When SiCl4 adsorbed on bare NiAl(110) (coverage 1.08 per nm², intact) is calculated with vdW-DF2 (remark: the same calculation in r2SCAN+rVV10 missed its lab check; at best metastable, as a reacted form is lower in r2SCAN+rVV10), the E_ads (negative for stable adsorption) is -0.34 eV. When Pca21-phase Hf0.5Zr0.5O2 doped with 12.5% Y and 6.25% Ge (cation-site basis) and containing 3.12% compensating O vacancies (O-site basis) (0 GPa, Hf13Zr13Y4Ge2O62 quasirandom supercell, single configuration) is calculated with PBEsol (remark: not checked against measurements), the mean high-frequency relative permittivity is 5.09. We ran PBE0-D3(BJ)//ωB97X-D3(BJ) on dissociative electron attachment to gas-phase BF3 yielding F⁻ and BF2 (remark: not checked against measurements) and found that its thermochemical onset at 0 K is 3.89 eV. When AlH3(N(CH3)3) adsorbed on Al-terminated θ-CuAl2(001) precovered with 1.1 acac per nm² (1.83 nm² cell, acac: acetylacetonate) is calculated with rev-vdW-DF2 (remark: this method missed its lab check on clean surfaces; the clean surface's cell may differ in width), the weakening of adsorption relative to the clean surface (positive if weaker) is 0.10 eV. When a C–C defect pair (C_O–C_O) in hafnium zirconate (HfZrO4) (Pc, #7) (polar o-phase, alternating Hf/Zr (001) layers, q = 0, 4-coordinate O site, defect point group C1) is calculated with r²SCAN, the C–C bond length at the defect is 1.363 Å and the total spin moment m_spin is 0 Bohr magnetons. When Al lattice diffusion in face-centred cubic Cu is calculated with r²SCAN (remark: this method missed its lab check), the Al–V pair migration energy (Cu sites) is 0.76 eV. When gaseous Ru(allyl)Br (name: (allyl)bromoruthenium) is calculated with ωB97M-V//ωB97X-D3(BJ) (remark: not checked against measurements), the vertical ionization energy is 8.23 eV, the EA (vertical) is 1.68 eV, the EA_ad is 1.80 eV and the vertical detachment energy of the anion is 1.88 eV. We ran PBEsol on AlN, layered hexagonal, buckling suppressed by constraint, cation-site dopants Mg (8.33%) and Ta (4.17%) (0 GPa, Al42Mg4Ta2N48 quasirandom supercell, single configuration) (remark: not checked against measurements) and found that its lattice parameter a is 3.339 Å and its c lattice parameter is 4.174 Å. When P21/c HfO2 co-doped with 6.25% Y and 6.25% Sc on the cation sublattice, charge-compensated by vacancies on 3.12% of O sites (0 GPa, Hf28Y2Sc2O62 quasirandom supercell, single configuration) is calculated with HSE06, the mean static k value at fixed strain is 16.6, the lowest principal low-frequency permittivity at constant strain, electronic plus ionic is 14.5, the middle eigenvalue of the static dielectric tensor at fixed strain is 17.0 and the largest principal static relative permittivity ε^S is 18.2. We ran rev-vdW-DF2 on the reaction SiF4* → SiF3* + F* on Si/Ti-terminated Ti5Si3(0001) (remark: this method missed its lab check; the program warned about an electronic state; the barrier may be too low, as DFT didn't follow the whole path) and found that its barrier height from the adsorbed reactant to the transition state is 0.10 eV and its ETS relative to the gas-phase reactant is -1.37 eV. When the second activated complex formed as H2SO4 splits the silicon–oxygen bond of Si(OSiH3)F2-OSiH3 (a cluster mimicking SiO2) in aqueous solution (3 further explicit waters, etchant at 1 mol/L, its parts already together, associative path; at this point: H transfer) is calculated with ωB97M-V/SMD//B3LYP-D4, the Si(central)–O(leaving) Wiberg index is 0.49, the IAO partial charge of the central Si is 1.97 e and the intrinsic atomic orbital (IAO) charge of the departing oxygen is -0.91 e. When the gas-phase reaction SnMe3(dmp) → SnMe3 + dmp (dmp: 3-dimethylaminopropyl) is calculated with a collision-limit estimate on ωB97M-V//PBE0-D3(BJ) (remark: not checked against measurements), the common logarithm of an upper bound on the high-pressure-limit rate constant in s⁻¹ at 200 °C is -11.1, the common logarithm of an upper bound on the high-pressure-limit rate constant in s⁻¹ at 300 °C is -5.6 and the common logarithm of an upper bound on the high-pressure-limit rate constant in s⁻¹ at 400 °C is -1.7. We ran r²SCAN on interstitial H at the coincidence interface of tetragonal MoSi2(110) with TiN(001) (lowest-energy interstitial site, 1 solute per 1.06 nm², 6:12 surface-cell coincidence, twist 1.7°, TiN strain 2.7% and -3.8%) (remark: not checked against measurements; an idealized interface, with no sites tried inside the TiN) and found that its solute segregation energy from a bulk interstitial position in MoSi2 (negative for binding) is -1.09 eV. When a C atom (in C9H21O3Ti; bonded to H, O and 2 C; one of 3 alike) of the adsorbed product of the step O-H* + Ti(OiPr)4 → O-Ti(OiPr)3* + iPrOH on hydroxyl-covered anatase TiO2(001) with a terminal OH density of 4.7 × 10¹⁴ cm⁻² (θ = 0.78 nm⁻²) is calculated with r2SCAN ΔSCF on r2SCAN+rVV10 geometries (remark: its lab check passed, but had no case like this; the real surface's full reconstruction is left out; the product may have lower forms), the C 1s XPS peak position on a binding-energy scale zeroed at the adsorbate-free surface's vacuum level and calibrated with one measured line is 291.31 eV. When the 10 O atoms (those within 4 Å of the defect) at an O vacancy (charge +2; the missing O was bonded to 2 In and 2 Ga; nearest metals In at 2.3 Å, Ga at 2.5 Å, In at 2.6 Å, Ga at 3.0 Å and Ga at 3.3 Å) in reduced-density amorphous InGaZnO4 (ρ = 5.53 g cm⁻³) is calculated with r²SCAN (remark: not checked against measurements; a learned potential made the glass; without the cell's charged background, about 0.2 eV higher per unit of positive charge), the mean initial-state O 1s core-level shift (CLS) in binding energy vs. the same atoms without the defect is 0.20 eV. We ran PBEsol (partly with r2SCAN force constants) + T-matrix and Boltzmann transport on Mn on Si's site in 3C-SiC (F-43m) (charge +1, 2 unpaired electrons, no free-carrier scattering, 1e20 defects/cm³) (remark: the same calculation in r2SCAN missed its lab check on dopants that give free carriers; the defect's scattering is probably a little low; leaves out scattering by the defect's spin or reorientation; may not be converged in the phonon mesh; from a small supercell, whose images affect the defect strongly) and found that its lattice thermal conductivity (LTC) at T = 200 K is 403 W m⁻¹ K⁻¹, its lattice thermal conductivity (LTC) at T = 400 K is 194 W m⁻¹ K⁻¹ and its lattice thermal conductivity (LTC) at T = 600 K is 133 W m⁻¹ K⁻¹. We ran optB88-vdW//r2SCAN+rVV10 on SiCl4 adsorbed on methylated a-SiO2 representing SiOCH, with surface densities of 2.8 nm⁻² for Si-CH3 and 1.4 nm⁻² for OH (in-plane cell area 1.45 nm²) (remark: not checked against measurements; one patch of a glass that a learned potential made; the slab may have a lower form) and found that its molecular adsorption energy (negative if bound) is -0.63 eV. We ran r2SCAN-D4//PBE0-D3(BJ) on the gas-phase reaction Sb(NHtBu)3 → Sb(NHtBu)2 + NHtBu (remark: not checked against measurements) and found that its bond dissociation enthalpy, ΔH_298 is 233.8 kJ mol⁻¹. We ran PBE0-D3(BJ) on gaseous WO2(OEt)2 and found that its shortest W-O distance, centre to ligand is 1.706 Å, its largest W-O separation between central W and a ligand O is 1.856 Å, its IAO charge on the central W is 1.93 e and its QTAIM atomic charge q(W) at the central atom is 2.94 e. We ran rev-vdW-DF2 on r2SCAN+rVV10 geometries on the reaction Si-O + HF → Si-F + H-O of one molecule with one Si-O bond in organosilicate glass (SiCOH) with CH3/Si = 1 (Si22C22O33H66 model) (site selected for a low-energy activated complex, Si–O distance 1.63 Å, first shell of 3 O and 1 C for the attacked Si and 2 Si for the leaving O, Si–O–Si = 132°) (remark: not checked against measurements; the glass is a bond-switching model) and found that its pre-reactive complex energy relative to the separated reactants (free molecule and empty glass) is -0.53 eV. When the reaction MoCp2H2 → MoH(C5H5)2* + H* (MoCp2H2 = bis(cyclopentadienyl)dihydridomolybdenum) at a full inhibitor layer of (dimethylamino)trimethylsilane (bound by SiMe3(NMe2) → SiC5H14N* + ½ H2; 2.0 per nm²), less one molecule per cell, on bare Mo(110) (1.54 nm² cell, gas at 10 Pa) is calculated with transition-state theory on rev-vdW-DF2//r2SCAN+rVV10 (remark: not checked against measurements; from a constrained structure, not a true saddle; the true top may be higher; with estimated vibrations), the log10(k_−1/s⁻¹) for the reverse step at 250 °C is 8.7 and the log10 of the reaction probability per surface collision at 250 °C is 0.0. We ran PBEsol + Kubo-Greenwood on O atoms randomly occupying interstitial sites in titanium disilicide (TiSi2) (Cmcm, #63) (defect-to-lattice-site ratio 6.1:100, frozen ions, orientationally averaged) (remark: not checked against measurements) and found that its ρ_res is 142 μΩ cm and its concentration-normalised residual resistivity of the defects is 23 μΩ cm per % of sites. When Si3Ge (P-4m2) with P on 4.17% of the Si sites (1.5×10²¹ cm⁻³) (ordered alloy, periodic array of neutral dopants, site beside 4 Si, at the undoped r2SCAN lattice, site symmetry -42m, no spin-orbit coupling) is calculated with r²SCAN (remark: the same calculation in HSE06 missed its lab check; another form is close in energy, and other methods may prefer it), the optical effective mass of the undoped host in the rigid-band approximation at the same electron concentration is 0.461 m_e and the unscreened free-carrier plasma energy from rigid filling of the undoped host's conduction bands to the same electron concentration is 2.12 eV. We ran r2SCAN+rVV10 on the reaction Mo(CO)6 → Mo(CO)5* + CO at a full inhibitor layer of acetylacetone (enol) (bound by Hacac + NH2* → C5H7O2* + NH3; 3.4 per nm²), less one molecule per cell, on non-crystalline Si3N4 with 4.3 surface NH2 and 4.3 surface NH per square nanometer (in-plane cell area 1.16 nm²) (remark: not checked against measurements; from a constrained structure, not a true saddle; its edge-sharing tetrahedra may be unusually reactive; one patch of a glass that a learned potential made; the slab has a lower form) and found that its ΔE‡ relative to the separated reactants is 1.32 eV, its activation barrier from the adsorbed state is 1.97 eV and its ΔE‡ shift of the TS level by the inhibitor (inhibited − uninhibited, best site on each) is 0.78 eV. When a Ga atom (neighbours O at 1.81, 1.85 and 1.86 Å; H at 1.64 Å; nearest metal In at 3.07 Å; 1.63 Å from the defect) at an O vacancy holding one H (charge -1; as H on metal; the missing O was bonded to 3 In and 1 Ga; nearest metals Ga at 1.6 Å, In at 2.3 Å, In at 2.6 Å, In at 3.0 Å and In at 3.6 Å) in a-InGaO (In:Ga = 3:1) is calculated with LAK on r2SCAN geometries (remark: such values missed their lab check; a learned potential made the glass; it may ionize in a larger cell; metals trap two of the electrons, and in HSE06 such forms are almost never as stable as charge +1), the ⁷¹Ga quadrupolar coupling constant C_Q is -10.7 MHz and the EFG asymmetry parameter η is 0.65. We ran r2SCAN+rVV10 on orthorhombic antipolar ZrO2 (space group No. 61, Pbca) containing indium on 3.12% and niobium on 3.12% of its cation sites (0 GPa, Zr30InNbO64 quasirandom supercell, single configuration) and found that its Q_Bader(In), mean is 2.04 e, its Q_Bader(Zr), mean is 2.69 e, its Q_Bader(Nb), mean is 2.88 e and its Q_Bader(O), mean is -1.34 e. We ran r²SCAN on an O atom (bonded to 1 In and 3 Zn; 3.19 Å from the defect) at an O vacancy holding one H (charge +1; as H on metal; the missing O was bonded to 1 In and 3 Zn; nearest metals Zn at 1.9 Å, Zn at 2.0 Å, Zn at 2.1 Å, Zn at 2.7 Å and In at 3.0 Å) in a-InZnO (In:Zn = 1:1) (remark: such values missed their lab check; a learned potential made the glass; includes a lasting rearrangement of the glass) and found that its C_Q (e²qQ/h) of ¹⁷O is -1.69 MHz and its EFG asymmetry parameter η is 0.29. When a shorted capacitor of tetragonal (P4mm) PbTiO3 (001) between Pt(001) electrodes (17 cation planes thick, ending in TiO2, fcc Pt strained to fit the film, abrupt single-domain model, with Nb in place of all the outermost cations at its top interface, polarized toward the top interface, at the interface that the polarization points away from) is calculated with r2SCAN+rVV10 (remark: not checked against measurements), the areal number density of film O to electrode Pt contacts is 13.3 per nm², the shortest contact distance between film O and electrode Pt atoms is 2.06 Å, the average contact length d_avg from oxygen in the film to platinum in the electrode is 2.06 Å, the areal number density of film Ti to electrode Pt contacts is 26.6 per nm², the shortest contact distance between film Ti and electrode Pt atoms is 3.05 Å and the average contact length d_avg from titanium in the film to platinum in the electrode is 3.05 Å. When the second transition state in the aqueous cleavage of the Si-Cl bond of Si(OSiH3)(OH)2-Cl (a cluster model of SiO2 with leftover Cl) by HF2⁻ (3 further explicit waters, etchant at 1 mol/L, associative path; at this point: Si-Cl breaks) is calculated with ωB97M-V/SMD//B3LYP-D4, the Si(central)–Cl(leaving) Wiberg index is 0.28, the IAO partial charge of the central Si is 1.90 e and the intrinsic atomic orbital (IAO) charge of the departing chlorine is -0.75 e. We ran r²SCAN on the Σ5 (310)[001] symmetric tilt grain boundary in bcc Nb and found that its shortest Nb-Nb contact is 2.61 Å. When an N atom (in C6H19N2Si, which has no bond to the surface; bonded to 2 C and Si) of reacted SiMe2(NMe2)2 (turned into C6H19N2Si (with H from the slab, with no bond to the surface)) on (111) surface of TiN with a full oxygen overlayer where the next nitrogen layer would lie and hydrogen on every third oxygen atom (θ = 1.08 nm⁻²) is calculated with RPBE ΔSCF on r2SCAN+rVV10 geometries (remark: not checked against measurements; an idealized termination; other products may be lower; the hole is probably overscreened in this small cell; a charge-transfer final state, so the main line may lie higher), the N 1s core-level shift (CLS) referenced to N with 2 C and one Si as neighbors in the free SiMe2(NMe2)2 molecule, with the adsorbate-free substrate's work function added is 0.31 eV. We ran ωB97X-D3(BJ) on gaseous ZrCl(OH)3⁺ (doublet, cation of: chlorotrihydroxozirconium) (remark: a structure keeps a stray imaginary mode) and found that its widest O–Zr–O angle is 117 °.